Calculated properties

We ran G0W0@ωB97X-D3(BJ)//ωB97X-D3(BJ) on gaseous Mg(NH2)(OtBu) (name: amido(tert-butoxo)magnesium) and found that its ionization energy of occupied level 1, counted from the highest, degenerate levels grouped is 9.0 eV.
When gaseous Ru(O2CH) (name: (formato)ruthenium) is calculated with G0W0@ωB97X-D3(BJ)//ωB97X-D3(BJ) (remark: not checked against measurements), the ionization energy of occupied level 1, counted from the highest, degenerate levels grouped is 8.0 eV, the ionization energy of occupied level 2, counted from the highest, degenerate levels grouped is 8.5 eV, the ionization energy of occupied level 3, counted from the highest, degenerate levels grouped is 9.5 eV, the ionization energy of occupied level 4, counted from the highest, degenerate levels grouped is 9.9 eV, the ionization energy of occupied level 5, counted from the highest, degenerate levels grouped is 10.6 eV and the ionization energy of occupied level 6, counted from the highest, degenerate levels grouped is 11.1 eV.
We ran G0W0@ωB97X-D3(BJ)//ωB97X-D3(BJ) on gaseous BCl2(OiPr) (name: dichloro(isopropoxy)borane) and found that its ionization energy of occupied level 1, counted from the highest, degenerate levels grouped is 11.5 eV, its ionization energy of occupied level 2, counted from the highest, degenerate levels grouped is 11.6 eV, its ionization energy of occupied level 3, counted from the highest, degenerate levels grouped is 12.0 eV, its ionization energy of occupied level 4, counted from the highest, degenerate levels grouped is 12.2 eV, its ionization energy of occupied level 5, counted from the highest, degenerate levels grouped is 12.4 eV and its ionization energy of occupied level 6, counted from the highest, degenerate levels grouped is 13.1 eV.
When gaseous PdCpH (name: (cyclopentadienyl)hydridopalladium) is calculated with G0W0@ωB97X-D3(BJ)//ωB97X-D3(BJ) (remark: not checked against measurements), the ionization energy of occupied level 1, counted from the highest, degenerate levels grouped is 7.6 eV, the ionization energy of occupied level 2, counted from the highest, degenerate levels grouped is 8.4 eV, the ionization energy of occupied level 3, counted from the highest, degenerate levels grouped is 9.7 eV, the ionization energy of occupied level 4, counted from the highest, degenerate levels grouped is 10.5 eV, the ionization energy of occupied level 5, counted from the highest, degenerate levels grouped is 10.6 eV and the ionization energy of occupied level 6, counted from the highest, degenerate levels grouped is 12.0 eV.
We ran G0W0@ωB97X-D3(BJ)//ωB97X-D3(BJ) on gaseous SiF(NH3) (name: amminefluorosilicon) (remark: not checked against measurements) and found that its ionization energy of occupied level 1, counted from the highest, degenerate levels grouped is 6.1 eV, its ionization energy of occupied level 2, counted from the highest, degenerate levels grouped is 9.3 eV, its ionization energy of occupied level 3, counted from the highest, degenerate levels grouped is 10.2 eV, its ionization energy of occupied level 4, counted from the highest, degenerate levels grouped is 13.9 eV, its ionization energy of occupied level 5, counted from the highest, degenerate levels grouped is 14.2 eV and its ionization energy of occupied level 6, counted from the highest, degenerate levels grouped is 14.7 eV.